DFT results

* trigonal Ti3TaGa2N2 [P3m1]: PBEsol+DMFT at 600 K with a fixed double counting, paramagnetic DMFT-calculated electronic gap of the paramagnet 0.0 eV, m*/m_DFT from DMFT 1.15, DMFT electronic specific heat coefficient per formula unit 9.3 mJ/(mol K²), largest single-axis instantaneous local moment from dynamical mean-field theory 1.56 μ_B, max. long-lived local moment m_z (DMFT, PM phase) 0.13 μ_B
* anti-Ruddlesden-Popper Ca4Sb2O [I4/mmm]: r2SCAN meta-GGA shear modulus 37 GPa, elastic modulus (E) 90 GPa
* monoclinic Ba5SrO6 [C2/m]: r2SCAN meta-GGA magnetic moment per atom 0.00 μ_B/atom
* rhombohedral ZnInAsTe [R3m]: G0W0@r2SCAN (with r2SCAN's spin-orbit coupling added) calculated G0W0+SOC direct band gap 0.94 eV, calculated E_g,dir − E_g (G0W0+SOC) 0.00 eV
* hexagonal LaNi3Rh2 [P6/mmm]: r2SCAN meta-GGA magnetic moment per atom 0.49 μ_B/atom
* monoclinic CdS2O3·2H2O [P2_1/c]: r2SCAN+rVV10 bulk modulus B_0 34 GPa
* cubic ScGaO3 [Pm-3m]: evGW0 calculated bandgap energy 3.40 eV
* hexagonal Zr3V2Ge3 [P6_3/mcm]: r2SCAN meta-GGA volume per atom 17.5 Å^3/atom